Calculated properties

Q: What does r2SCAN+rVV10 give for Y2Co4AlGa3 (Amm2)?
A: The formation energy is -0.36 eV/atom.

Q: What does AM05 give for Mg6IrPd2 (P-3m1)?
A: The formation energy is -0.34 eV/atom.

Q: What does MS0 give for Ca2LaTaO6 (R-3)?
A: The formation energy is -3.27 eV/atom.

Task: estimate the LDA result for Cs3RbNa4Se2Te2 (I4mm) (remark: doubtful: it includes the strain energy of another functional's geometry).
Answer: formation energy -1.08 eV/atom

Q: What does LDA give for Rh2Ga2Ge (P-3m1)?
A: The formation energy is -0.51 eV/atom.

Task: estimate the MACE-MPA-0 (machine-learned potential) result for Nb2Mn3Si (R-3m).
Answer: formation energy -0.40 eV/atom

Q: What does PBEsol give for Mg6CdO7 (R-3m)?
A: The formation energy is -2.55 eV/atom.

Task: estimate the OFR2 result for HfZrGe2As2 (P4mm).
Answer: formation energy -0.76 eV/atom

Task: estimate the AM05+SOC result for MgLaCu2 (P63/mmc) (remark: doubtful: it includes the strain energy of another functional's geometry).
Answer: formation energy -0.11 eV/atom

Q: What does HSE06 give for BaZn2GeGa (I4mm)?
A: The formation energy is -0.41 eV/atom.

Task: estimate the PET-MAD-S 1.6 (machine-learned potential) result for SrCu2Se2 (I4/mmm).
Answer: formation energy -0.98 eV/atom

Q: What does optB86b-vdW give for CsRbPb2Br6 (Pmn21) (remark: doubtful: it includes the strain energy of another functional's geometry)?
A: The formation energy is -1.57 eV/atom.